* Hg3Zn3SeTe5 (P3m1): PET-MAD-S 1.6 (machine-learned potential) single-crystal elastic constant C44 15.13 GPa, ν_VRH 0.326, polycrystalline P-wave velocity 3.139 km s⁻¹, shear sound speed (polycrystalline) 1.596 km s⁻¹, θ_D^el 169.6 K
* MgHgTe2 (I-42d): PET-OMAD-S (machine-learned potential) single-crystal elastic constant C44 12.96 GPa, ν_VRH 0.397, polycrystalline P-wave velocity 2.859 km s⁻¹, shear sound speed (polycrystalline) 1.182 km s⁻¹, θ_D^el 123.0 K
* tetragonal Cd2CuGaSe4 (I-4): PET-MAD-S 1.6 (machine-learned potential) single-crystal elastic constant C44 30.00 GPa, ν_VRH 0.337, polycrystalline P-wave velocity 3.864 km s⁻¹, shear sound speed (polycrystalline) 1.917 km s⁻¹, θ_D^el 218.8 K
* trigonal Hg5MnSe2Te4 (P3m1): MACE-MPA-0 (machine-learned potential) (remark: not the ground state) single-crystal elastic constant C44 12.24 GPa, ν_VRH 0.341, polycrystalline P-wave velocity 2.901 km s⁻¹, shear sound speed (polycrystalline) 1.425 km s⁻¹, θ_D^el 146.5 K
* tetragonal ordered Hg0.8Cd0.2S (I-4m2): PBEsol single-crystal elastic constant C44 24.52 GPa, ν_VRH 0.378, polycrystalline P-wave velocity 3.402 km s⁻¹, shear sound speed (polycrystalline) 1.506 km s⁻¹, θ_D^el 172.5 K
* hexagonal AgCu3Ni2 (P6/mmm): HSE12s single-crystal elastic constant C44 45.72 GPa, ν_VRH 0.305, polycrystalline P-wave velocity 4.606 km s⁻¹, shear sound speed (polycrystalline) 2.438 km s⁻¹, θ_D^el 342.1 K
* tetragonal AlGa2In2Sb5 (I-4m2): PBEsol single-crystal elastic constant C44 32.44 GPa, ν_VRH 0.274, Vickers hardness (empirical model) 3.843 GPa, polycrystalline P-wave velocity 3.895 km s⁻¹, shear sound speed (polycrystalline) 2.174 km s⁻¹, θ_D^el 229.4 K
* tetragonal ordered Hf0.5Ti0.5Au (P4mm): PET-MAD-S 1.6 (machine-learned potential) single-crystal elastic constant C44 89.51 GPa, ν_VRH 0.308, polycrystalline P-wave velocity 3.873 km s⁻¹, shear sound speed (polycrystalline) 2.041 km s⁻¹, θ_D^el 258.6 K
* Ag2ZnGeS4 (I-42m): PET-OMat-S (machine-learned potential) single-crystal elastic constant C44 29.86 GPa, ν_VRH 0.336, polycrystalline P-wave velocity 4.408 km s⁻¹, shear sound speed (polycrystalline) 2.190 km s⁻¹, θ_D^el 260.9 K
* Co2PtPdSi2 (P4mm): PET-OMat-S (machine-learned potential) single-crystal elastic constant C44 52.19 GPa, ν_VRH 0.349, polycrystalline P-wave velocity 5.220 km s⁻¹, shear sound speed (polycrystalline) 2.513 km s⁻¹, θ_D^el 358.9 K
* rhombohedral CN2OSr2 (R-3m): MACE-MPA-0 (machine-learned potential) single-crystal elastic constant C44 10.68 GPa, ν_VRH 0.374, polycrystalline P-wave velocity 5.015 km s⁻¹, shear sound speed (polycrystalline) 2.252 km s⁻¹, θ_D^el 291.4 K
* tetragonal P2SrZn2 (I4/mmm): PBEsol single-crystal elastic constant C44 8.97 GPa, ν_VRH 0.338